Computed values

adsorbate-free Ni(111) surface, ordered monolayer of the thiol C18H38S (R-SH → RS* + ½ H2, R = octadecyl), surface density 4.81 molecules per nm², 1 in each cell by optB88-vdW on rev-vdW-DF2 geometries (remark: this kind of calculation missed its lab check; such changes were mostly too negative; noisy by about 0.05 eV) => work function shift ΔΦ on coating -1.80 eV
clean AlN(10-10), neutral As atom on N's site, 1.23 nm² cell by r2SCAN+rVV10 (remark: includes a rearrangement of the surface) => mean As–host bond distance with As in the 3rd atomic layer 2.42 angstrom